Calculated properties

## a-HfO2 slab with 6.7 surface OH per nm², reaction Hf(NMe2)4 → HfC8H24N4(H)* (in which the surface's O-H bond parts, with what it took from the surface in brackets; Hf(NMe2)4 = tetrakis(dimethylamido)hafnium) at a full inhibitor layer of CF3C2H4SH (bound by CF3C2H4SH + OH* → C3H4SF3* + H2O; 3.3 per nm²), 1.19 nm² cell, gas at 10 Pa
transition-state theory on ωB97M-V//r²SCAN+rVV10 results
remark: not checked against measurements; from a constrained structure, not a true saddle; one patch of a glass that a learned potential made; the product can fall back, so it assumes a further step that takes 1 s; with estimated vibrations
log10 of the net rate per site in s⁻¹, ignoring competing reactions (150 °C): -3.4
log10 of the net rate per site in s⁻¹, ignoring competing reactions (250 °C): -6.7
log10 of the net rate per site in s⁻¹, ignoring competing reactions (350 °C): -9.0